Computed values

Task: estimate the r2SCAN+rVV10 result for a C atom (in C8H17CoN2; bonded to 3 H and C; C-C 1.52 Å; one of 4 alike) of the adsorbed product of the step O-H* + Co(iPr-amd)2 → O-Co(iPr-amd)* + HiPr-amd (iPr-amd = N,N'-diisopropylacetamidinato) on hydroxylated α-cristobalite SiO2(101) (single silanols, 4.9 OH/nm²) (areal coverage of 0.61 per square nanometer) (remark: the product may have lower forms).
Answer: r(C-H) 1.09 Å and vertical distance above the highest heavy atom of the adsorbate-free surface 2.9 Å

Task: estimate the r2SCAN on HSE06 geometries result for the Ta_Zr-Ge_Zr complex in m-zirconium dioxide (0 charge state, S = 1/2, symmetry close to C1) (remark: this charge is never the stable one).
Answer: total spin-up minus spin-down population of the Ge atoms 0.47 electrons, total spin-up minus spin-down population of the O atoms 0.46 electrons, total spin-up minus spin-down population of the Ta atoms 0.01 electrons and total spin-up minus spin-down population of the Zr atoms 0.05 electrons

Q: What does ωB97M-V/C-PCM//B3LYP-D4 give for Si-N bond breaking by H2O (aqueous, Si3N4 cluster model Si(NH2)3-NH2) (associative path, 1 extra explicit water, pure water) (remark: this method missed its lab check; in ωB97M-V/SMD it lies below a neighboring minimum, so is no barrier from that side)?
A: The Gibbs energy at 25 °C of the second transition state, where the silicon–nitrogen bond breaks, referenced to infinitely separated reactants is 3.1 kJ/mol.

Q: What does HSE06 give for La on Hf's site next to Lu on Hf's site in monoclinic HfO2 (P21/c) (charge -1, spin 1/2, about C1 symmetry, nucleus: Lu with 7 O at 2.13 to 2.47 Å, part of the defect, 2.14 Å from the atom with the most spin) (remark: this charge is never the stable one; the isotropic part lacks core polarization)?
A: The ¹⁷⁵Lu isotropic hyperfine coupling constant A_iso is -56.6 MHz and the anisotropic ¹⁷⁵Lu hyperfine constant b (A∥ = a + 2b) is 3.31 MHz.

Task: estimate the PBEsol on HSE06 geometries result for Na on Al's site in wurtzite AlN (P63mc) (charge -1, spin 1/2, about Cs symmetry, nucleus: N with 3 Al at 1.80 to 1.82 Å and 1 Na at 2.17 Å, 3.61 Å from the atom with the most spin, mean of 2 alike).
Answer: a_iso(¹⁴N) 1.15 MHz, axial part b of the ¹⁴N hyperfine interaction (A∥ = a_iso + 2b) 3.27 MHz, ¹⁴N nuclear quadrupole coupling constant -0.36 MHz and N↑ − N↓ in the atom's Voronoi cell 0.070 electrons

Q: What does optB88-vdW//rev-vdW-DF2 give for AlCpCl2 adsorbed on Al/Cu-terminated η2-CuAl(001) (axes b < c < a) (remark: the same calculation in rev-vdW-DF2 missed its lab check)?
A: The adsorption energy ΔE_ads (exothermic negative) is -2.40 eV and the energy of formation from Al(s), CH4(g), HCl(g) and H2(g) is 1.02 eV.

Q: What does DD-r2SCAN give for the Y_Zr-La_Zr complex in zirconium silicate (ZrSiO4) (I41/amd) (charge-state-specific ground-state geometry) (remark: the supercell may bias an open shell's anisotropy; not checked against measurements)?
A: The lowest of the three principal elastic dipole components, charge -1, Fermi level pinned to the VBM (positive = lattice dilation) is 34.8 eV, the intermediate principal double-force moment of the defect (elastic dipole, positive = expansive), charge -1, Fermi level at the top of the valence band is 37.6 eV and the largest principal value of the elastic dipole tensor in charge state -1 with the Fermi level at the VBM (positive for lattice expansion) is 44.7 eV.

Q: What does rev-vdW-DF2//r2SCAN+rVV10 give for the reaction Zr* + F* + HCl(g) → ZrCl* + HF(g) at a top Zr atom (originally bonded to 6 F; already out on the surface, 6.4 Å from its lattice site) on fluorinated m-ZrO2(-111), F areal density 18.0 × 10¹⁴ cm⁻² (rebuilt surface structure, A_cell = 1.33 nm²) (remark: not checked against measurements; the surface has many rebuilt forms, and lower ones may exist; the surface is metastable, as it has a lower form)?
A: The ΔE_uptake of the ligand is 0.26 eV.

Task: estimate the HSE06 on r2SCAN geometries result for an O atom (bonded to 2 In and 2 Zn; 3.31 Å from the defect) at interstitial H (charge -1; as H on metal; nearest metals Zn at 1.6 Å, In at 1.9 Å, Zn at 2.7 Å, Zn at 3.0 Å and Zn at 3.1 Å) in amorphous In-Zn mixed oxide with a molar In-to-Zn ratio of 1:3 (remark: such values missed their lab check; a learned potential made the glass; usually not the lowest form at this charge).
Answer: ¹⁷O quadrupolar coupling constant C_Q 2.03 MHz

Q: What does RPBE//rev-vdW-DF2 give for the reaction Ru(CH2CHCHCH2)(PhEt)* → Ru(cyclo[C(CH2CH2)CHCHCHCHCH])(CH2CHCHCH2)* + H* on Ru(10-15) precovered with 5.9 CO per nm² (1.69 nm² cell, PhEt: ethylbenzene) (remark: an adsorbed state may be short-lived)?
A: The activation barrier relative to the adsorbed reactant is 1.63 eV.

Q: What does r2SCAN give for a single Ta atom inserted into an amorphous SiN:H network with 20 at.% H (charge state q = +2, lowest-energy site per supercell, averaged over supercells) (remark: this method missed its lab check; the glass is a bond-switching model)?
A: The NN distance around Ta is 1.89 Å.

Task: estimate the TASK result for an O vacancy with added H near the interface of monoclinic HfO2(001) on amorphous SiO2 (0.7 Å into the monoclinic HfO2 from interface 1) (remark: one site in one model; shallow levels aren't counted; the passivant doesn't stay bonded at the defect; includes a wider rearrangement of the stack; its rebonding leaves an atom further out short of a bond; its depth differs with its charge).
Answer: most stable charge state for EF at the valence band maximum of monoclinic HfO2 3 e and equilibrium charge state q for EF at the monoclinic HfO2 CBM -1 e

Task: estimate the r2SCAN result for interstitial Zn near the interface of amorphous SiO2 on amorphous InGaZnO4 (model 2) (3.9 Å into the amorphous SiO2 from interface 2, bonded to 3 O at charge +2, unbonded at charge 0, Fermi level at the VBM of amorphous InGaZnO4, against hcp Zn) (remark: one site in one model; a lower electronic state wasn't relaxed; not checked against measurements).
Answer: formation energy of the defect with charge q = 0 1.49 eV

Q: What does binary-encounter-Bethe (BEB) theory on G0W0 levels//ωB97X-D3(BJ) give for gaseous Co(CO)3 (name: tricarbonylcobalt) (remark: not checked against measurements)?
A: The σ_max (total electron-impact ionization) is 13.2 Å² and the peak position of the electron-impact ionization cross section is 100 eV.

Q: What does HSE06 give for substitutional C on an O site with added H near the amorphous Al2O3/amorphous InGaZn4O7 interface (1.9 Å from interface 1 on the amorphous InGaZn4O7 side) (remark: one site in one model; a metastable level; the glass itself may hold the carrier; the passivant doesn't stay bonded at the defect; its depth differs with its charge; this method missed its lab check)?
A: The (+2/+1) charge transition level above the VBM of amorphous InGaZn4O7 is 1.69 eV.

Q: What does r2SCAN+rVV10//rev-vdW-DF2 give for NH3* → NH2* + H* on Mo(321) precovered with 3.0 (CH3)3CN/nm² (1.67 nm² surface supercell) (remark: the same calculation in rev-vdW-DF2 missed its lab check on clean surfaces' barriers; the layer has a lower arrangement that the search missed; counts from the reactant's rearranged layer; the top may be too high, as its layer is in a higher form than the reactant's; the search may have missed a lower arrangement of the layer)?
A: The reverse reaction barrier with respect to separately adsorbed products is 2.26 eV.

Q: What does HSE06 on r2SCAN geometries give for an In atom (bonded to 6 O at 2.11 to 2.45 Å) in amorphous In-Ga-Zn-O (In:Ga:Zn = 3:2:1) (defect-free quenched configuration #7) (remark: such values missed their lab check, which had only other elements; a learned potential made the glass)?
A: The C_Q (e²qQ/h) of ¹¹⁵In is 98 MHz.

Q: What does RPBE on rescaled r2SCAN geometries give for an unsupported (100) film with a thickness of 0.23 nm, made of zirconium nitride (ZrN) (Fm-3m) (1 monolayer, 300 K, transport along [011]) (remark: not checked against measurements; functionals differ widely on its moments)?
A: The ballistic conductance per unit width G/W is 3.70 G₀/nm, the area-normalized ballistic conductance is 1.24 ×10¹⁵ S/m², the bulk-normalized ballistic conductance per area is 1.12, the CRTA conductivity divided by the bulk value at identical τ is 0.591 and the majority-spin fraction of the ballistic conductance is 74 %.

Task: estimate the r2SCAN result for interstitial Y in amorphous SiOCN containing 11% H (in charge state +3, EF = (E_VBM + E_CBM)/2, averaged over the most favourable site per cell) (remark: not checked against measurements; the glass is a bond-switching model; the glass settled further in some cells).
Answer: solution energy relative to bulk Y 1.44 eV and solution energy relative to an isolated Y atom -2.67 eV

Task: estimate the r2SCAN-D4/SMD//B3LYP-D4 result for the HO2⁻-mediated cleavage of the Si-N bond of the silicon nitride cluster model Si(NHSiH3)2(NH2)-NHSiH3 in water, the O-O bond of HO2⁻ staying intact (1 M etchant, 3 more waters treated explicitly, associative channel) (remark: this method missed its lab check; the change with temperature is unreliable; ωB97M-V's Si-N barriers are far below those from measured etch rates).
Answer: log10 of the Eyring rate constant per bond (s⁻¹) at 80 °C and 1 M etchant 4.6

Task: estimate the TASK on r2SCAN geometries result for GaAlAs2 in the P-4m2 structure with 6.25% substitution of Al by Zn (6.8×10²⁰ cm⁻³) (ordered alloy, neutral dopants in a periodic supercell, undoped r2SCAN lattice parameters, without SOC) (remark: not checked against measurements).
Answer: VBM position above EF in the charged, jellium-compensated undoped cell with the same hole count 0.192 eV

Q: What does HSE06 on r2SCAN geometries give for a Ga atom (bonded to 5 O; 3.00 Å from the defect) at interstitial H (charge -1; as H on metal; nearest metals Ga at 1.8 Å, In at 2.0 Å, In at 2.1 Å, Ga at 3.0 Å and Ga at 3.6 Å) in amorphous In-Ga mixed oxide with a molar In-to-Ga ratio of 1:2 (remark: such values missed their lab check; a learned potential made the glass; usually not the lowest form at this charge)?
A: The ⁷¹Ga QCC (C_Q) is -10.2 MHz.

Q: What does r2SCAN+rVV10 give for a bilayer of GaSe-type GaInS2 (S-Ga-In-S from the bottom) on ZrS2 with its upper layer shifted 1/6 of the cell's long diagonal from AbC CbbC stacking (stacking letters from the bottom up, uppercase anions and lowercase cations, common strained lattice, AbC AccA at a shift of 1/3) (remark: not checked against measurements)?
A: The energy relative to AbC AccA stacking is 44.91 meV per unit cell, the perpendicular distance between facing atomic planes of neighbouring layers is 3.418 Å and the electrostatic potential step Δφ across the slab (vacuum above minus below) is -324.8 mV.

Q: What does PBEsol ΔSCF on r2SCAN+rVV10 geometries give for a surface Ti atom (bonded to 9 Ti, and to O, F and C of the adsorbate; level with the adsorbate-free surface's top heavy atom) beside reacted hexafluoroacetylacetone (enol) (split into C5HF4O2 (on Ti), 2 × F (on Ti) and H (on Ti)) on bare Ti(0001) (coverage 0.84 per nm²) (remark: its lab check passed, but had no case like this; other products may be lower)?
A: The Ti 2p3/2 binding energy (referenced to the Fermi level, calibrated to one measured line) is 454.03 eV and the ΔBE(Ti 2p3/2) vs. the substrate peak is 0.30 eV.

Q: What does r2SCAN ΔSCF on r2SCAN+rVV10 geometries give for an N atom (bonded to H and 2 C, and to Al of the surface) of intact adsorbed HNEt2 on bare (0001) surface of α-Al2O3 (areal coverage of 0.73 per square nanometer) (remark: not checked against measurements)?
A: The core-level N 1s binding-energy shift (relative to N bonded to H and 2 C in gaseous HNEt2) is 1.38 eV, the initial-state part of the N 1s shift (relative to N bonded to H and 2 C in gaseous HNEt2) is 2.45 eV and the final-state (screening) part of the N 1s shift (relative to N bonded to H and 2 C in gaseous HNEt2) is -1.07 eV.

Task: estimate the PBEsol result for a single Ta adatom on Os(0001) (remark: the same calculation in r2SCAN+rVV10 missed its lab check on metal adatoms).
Answer: E_ads (vs. isolated atom, negative = bound) -8.725 eV

Task: estimate the r2SCAN result for Ni-site W at the [1-10] symmetric tilt Σ3 (111) grain boundary in CsCl-type NiAl (Ni substitutional site, 2.6 Å off the boundary plane, 1 solute/0.57 nm²) (remark: not checked against measurements).
Answer: segregation energy from substitutional solution in the NiAl bulk (negative when the solute is bound) -0.38 eV

Q: What does LAK ΔSCF on r2SCAN geometries give for a Ti atom (bonded to 1 H at 1.79 Å, 3 N at 2.06 to 2.12 Å and 1 O at 2.54 Å; bonded to the added H; in the electrode's outer plane that the polarization points away from) at interstitial H (1.8 Å into the orthorhombic Hf0.5Zr0.5O2 from the electrode's outer plane that the polarization points away from) in a stack of o-phase Hf0.5Zr0.5O2 MIM stack with TiN(111) as both electrodes (remark: atoms' shifts narrowly missed their lab check; one small model of the interface; the stack's own moments are left out)?
A: The Ti 2p3/2 BE (vs. EF, calibrated to one measured line) is 454.65 eV and the Ti 2p core-level shift relative to the mean binding energy inside the defect-free electrode is -0.33 eV.

Q: What does harmonic transition-state theory on rev-vdW-DF2 give for the dissociation of adsorbed SiH2I2 into adsorbed SiH2I and I on the Cl-covered, Si-terminated NiSi2(111) surface (8.7 Cl nm⁻²) (1.15 nm² surface supercell) (remark: this method missed its lab check on clean surfaces' barriers; the surface itself rearranges; the layer rearranges into a higher form than its reference, and a lower one may exist; an adsorbed state may be short-lived; the barrier may be too high, as the path starts above the reactants' lowest state)?
A: The lg(k_rev/s⁻¹) at 300 °C, site-normalised, unit coverages is 3.7.

Task: estimate the RPBE on r2SCAN geometries result for Ga migration by the vacancy mechanism in TiB2 (P6/mmm) (on Ti's site, paired with a vacancy of Ti) (remark: not checked against measurements; an upper bound; activation energies built on it missed their lab check).
Answer: migration barrier within the (001) plane 4.95 eV, Em (3D), upper bound 8.40 eV and energy of the highest solute–vacancy exchange transition state above the lowest-energy solute–vacancy pair 0.31 eV

Task: estimate the PBEsol on HSE06 geometries result for the Mn_Si defect in sinoite (disilicon dinitride oxide) (charge +1, spin 1, about C1 symmetry, nucleus: Si with 1 O at 1.61 Å and 3 N at 1.71 to 1.76 Å, 3.0 Å from the atom with the most spin, mean of 2 alike).
Answer: N↑ − N↓ in the atom's Voronoi cell 0.011 electrons

Q: What does HSE06 on r2SCAN+rVV10 geometries give for Zn and Si co-doped wurtzite GaN (8.33% and 8.33% of cation sites, respectively) ((0001)-oriented film at +2% biaxial strain, single Ga40Zn4Si4N48 special quasirandom structure, lowest unconstrained polarization-switching path found for 48 formula units) (remark: not checked against measurements)?
A: The ferroelectric switching barrier is 92.5 meV per formula unit.